First-principles data

ZrTi3Si4 (Pm, monoclinic)
functional: r2SCAN meta-GGA
formation energy per atom: -0.82 eV/atom